Q: What does B3LYP-D4/C-PCM with no outer waters give for [Ag(C2H7NO)(OH)](aq) (linear, singlet, ligand bound by 1 amine N, protonated at alcohol O; ligand, in any protonation state: ethanolamine)?
A: The highest harmonic frequency is 3800 1/cm.

Q: What does B3LYP-D4/C-PCM with no outer waters give for [Pt(CH2N5)2(H2O)2](aq) (square planar, singlet, ligand bound by 2 ring N; ligand, in any protonation state: 5-aminotetrazolate)?
A: The highest harmonic frequency is 3742 1/cm.

Task: estimate the B3LYP-D4/C-PCM with no outer waters result for aqueous [La(C2H3O2)2(H2O)5]⁺ (distorted capped square antiprismatic, singlet, ligand bound by 4 carboxyl O; ligand, in any protonation state: acetate).
Answer: highest harmonic frequency 3839 1/cm

Q: What does B3LYP-D4/C-PCM with no outer waters give for [Ge(HPO4)(H2PO4)(OH)3(H2O)]2- in aqueous media (octahedral, singlet, ligand bound by 2 phosphoryl O, protonated at phosphoryl O ×3; ligand, in any protonation state: phosphate)?
A: The highest harmonic frequency is 3806 1/cm.

Q: What does B3LYP-D4/C-PCM with no outer waters give for [Co(C3H4N2)2(OH)(H2O)3]+ in water (octahedral, quartet, ligand bound by 2 ring N, protonated at ring N ×2; ligand, in any protonation state: pyrazole)?
A: The highest harmonic frequency is 3835 1/cm.

Task: estimate the B3LYP-D4/C-PCM with no outer waters result for aqueous [Sc(C2H4NO2)2(H2O)3]⁺ (capped octahedral, singlet, ligand bound by 2 amine N and 2 carboxyl O; ligand, in any protonation state: glycinate).
Answer: highest harmonic frequency 3830 1/cm

Q: What does B3LYP-D4/C-PCM with no outer waters give for aqueous [Sc(C2O4)(OH)(H2O)4] (pentagonal bipyramidal, singlet, ligand bound by 2 carboxyl O; ligand, in any protonation state: oxalate)?
A: The highest harmonic frequency is 3844 1/cm.

Q: What does B3LYP-D4/C-PCM with no outer waters give for aqueous-phase [Bi(HSO4)(H2O)7]2+ (dodecahedral, singlet, ligand bound by 1 sulfuryl O, protonated at sulfuryl O; ligand, in any protonation state: sulfate)?
A: The highest harmonic frequency is 3812 1/cm.

Q: What does B3LYP-D4/C-PCM with no outer waters give for aqueous [TeOCl(OH)2(H2O)]⁻ (distorted square pyramidal, singlet)?
A: The highest harmonic frequency is 3837 1/cm.

Task: estimate the B3LYP-D4/C-PCM with no outer waters result for [Ag(C3H2O4)(OH)]2- in aqueous media (linear, singlet, ligand bound by 1 carboxyl O; ligand, in any protonation state: malonate).
Answer: highest harmonic frequency 3799 1/cm

Task: estimate the B3LYP-D4/C-PCM with no outer waters result for [GeOF(OH)]2- in aqueous media (three-coordinate pyramidal, singlet).
Answer: highest harmonic frequency 3780 1/cm